Calculated properties

- Ba<sub>2</sub>BiSb<sub>3</sub>S<sub>8</sub> (Cm): rev-vdW-DF2 reciprocal of the direction-averaged inverse hole effective mass 1.027 m₀
- CaMgPH (R-3m): MS-B86bl reciprocal of the direction-averaged inverse hole effective mass 0.442 m₀
- Ba<sub>5</sub>Se<sub>4</sub>Te (I4/m): r²SCAN reciprocal of the direction-averaged inverse hole effective mass 0.518 m₀
- HfZrO<sub>4</sub> (Pc): r²SCAN reciprocal of the direction-averaged inverse hole effective mass 1.831 m₀